Computed values

Compound, Space group, Theory, Remark, Calculated minimum direct band gap [eV]
Pb3Zn2S4Te, R3m, HISS, doubtful: the gap is so narrow that the bands may be crossed or inverted, 0.893